Computed values

InGa2As2Sb (No. 1) by r2SCAN+rVV10 => volume 26.2 Å³ per atom
rock-salt CrN (Fm-3m), (001) surface, 6.1 Å film by r2SCAN+rVV10 (remark: not the ground state) => work function 3.97 eV